Computed values

PtSrSb (I41md, no. 109) was studied in r²SCAN+rVV10, where its light transmittance τ_v of a 10 nm layer equals 47 %, its spectral width of the indefinite-permittivity range equals 0.06 eV and its mean ε2 over 800–2500 nm (interband only, no Drude term) equals 15.

TiNi4Ir (C2/m) was studied in r2SCAN, where its magnetic moment per atom equals 0.10 Bohr magnetons per atom.

Within r2SCAN, barium monoaluminate (Ama2, no. 40) is found to have a hydrostatic pressure coefficient of the energy gap of 37.7 meV/GPa, a calculated V(dE_g/dV) of -3.37 eV, a calculated direct-gap volume deformation potential a_V of -3.37 eV and a bulk modulus of elasticity of 89.3 GPa.

TaNpO4 (P2/c, no. 13) was studied in r²SCAN+U, where its mean atoms-in-molecules (AIM) basin volume for Np equals 17.7 Å³, its mean atoms-in-molecules (AIM) basin volume for Ta equals 9.6 Å³ and its mean atoms-in-molecules (AIM) basin volume for O equals 13.3 Å³.

Sr4SiAt4 (C2/m, no. 12) was studied in r²SCAN+rVV10, where its ΔH_f equals -1.33 eV per atom.

Within r²SCAN+rVV10, SrRhBi2 (P4/nmm) is found to have a rhodium site moment of 0.35 Bohr magnetons.

rubidium tetrachloropalladate(II) (P4/mmm, no. 123) was studied in r²SCAN+rVV10 shifted to the HSE06 gap, where its ordinary-ray index of refraction at a wavelength of 589 nm equals 1.80 and its RI at 589 nm (along c) equals 1.59. As measured, Rb2PdCl4 (P4/mmm) has a refractive index of 1.715 (at 589 nm, in the basal plane) and a refractive index of 1.533 (at 589 nm, along c).

Zn8Au3Ba3 (C2/m, no. 12) was studied in r2SCAN, where its plasma energy ħω_p equals 3.51 eV, its Fermi velocity v_F (rms) equals 5.56 ×10⁵ m/s, its ρ_0 × λ equals 24.3 ×10⁻¹⁶ Ω m², its minimum plasma frequency equals 2.17 eV, its largest intraband plasma frequency equals 4.56 eV and its resistivity × MFP along the best axis equals 15.4 ×10⁻¹⁶ Ω m².

Within r²SCAN+rVV10, CuAlAt4 (I-4) is found to have a mean Bader effective charge Q_B of Cu of 0.28 e, a mean Bader effective charge Q_B of Al of 2.00 e and a mean Bader effective charge Q_B of At of -0.57 e.

Within r2SCAN, K2U3O14Te2 (P-1, no. 2) is found to have a minimum U–O interatomic distance of 1.81 Å, a minimum Te–O interatomic distance of 1.87 Å and a minimum K–O interatomic distance of 2.78 Å.

Within r2SCAN, Sr3SeF3 (R-3, no. 148) is found to have a minimum Sr–F interatomic distance of 2.48 Å and a minimum Sr–Se interatomic distance of 3.07 Å.

Sr7ZrB6O18 (R-3, no. 148) was studied in r2SCAN, where its V_zz(Zr) equals 4.39 ×10²¹ V/m², its Zr quadrupolar asymmetry parameter η_Q equals 0.00, its absolute value of the nuclear quadrupole coupling constant of zirconium equals 18.7 MHz, its highest zero-field quadrupole resonance frequency of the Zr nuclei equals 5.61 MHz, its V_zz(B) equals 2.65 ×10²¹ V/m² and its B quadrupolar asymmetry parameter η_Q equals 0.39.